compound & space group & theory & result \\
\hline
ZnBe$_{2}$N$_{2}$ & No. 160 & r²SCAN & calculated smallest direct band-gap energy E$_{g}$,dir 2.73 eV \\
LaRhB & C2/m & r²SCAN & ΔH$_{f}$ -0.38 eV/atom \\